1. Ag$_2$CuNi$_5$Ru$_4$ (Cm), Cm-type order, 44% pairs of dissimilar atoms: r²SCAN a-axis lattice constant 5.297 Å, b lattice parameter 8.606 Å, unit-cell parameter c 7.053 Å, theoretical density 10.28 g/cm^3, mean NN distance 2.555 Å, angle between the a and c axes of the conventional cell 100.8 °
2. Ir$_6$ScV (P4/mmm): SCAN+rVV10 density of states within about 0.2 eV of the Fermi energy 0.706 states/eV per atom
3. WCo2Zn (P4/mmm), -0.8% biaxial strain in the (001) plane: SevenNet-l3i5 (machine-learned potential) (remark: doubtful: it relaxed to a cell whose proportions differ from the given one's by over 8%) energy relative to the unstrained structure 1.969 meV/atom, mean biaxial stress (tension positive) -3.224 GPa
4. Mn2FePtCo2 (P4mm): mBEEF net spin moment 2.3 μ_B/atom